Calculated properties

With HSE06 ΔSCF, we obtain for an O atom (bonded to 1 H at 0.98 Å, 1 Zn at 1.97 Å and 1 In at 2.14 Å; bonded to the added H; 1.7 Å into the amorphous In3GaZn2O8 from the interface) at an O vacancy with added 2 H (charge +2; 2.0 Å into the amorphous In3GaZn2O8 from the interface) in a stack of bilayer of a-Al2O3 on top of a-In3GaZn2O8 (remark: atoms' shifts narrowly missed their lab check; one small model of the interface; includes a wider rearrangement of the stack; the passivant doesn't stay bonded at the defect) an O 1s core-electron binding energy shift (ΔCEBE), zeroed at the interior average of the amorphous In3GaZn2O8 film without the defect of 1.40 eV.
Calculations on an O atom (neighbours Ga at 1.88 Å (which has 5 O), In at 2.09 Å (5 O), In at 2.23 Å (6 O)) in amorphous InGaZnO_x (In/Ga/Zn molar ratio 2/2/1) (defect-free quenched configuration #1) with LAK ΔSCF on r²SCAN geometries (remark: not checked against measurements; a learned potential made the glass) yield an oxygen 1s core-level binding energy minus its mean value in the film without defects of -0.44 eV.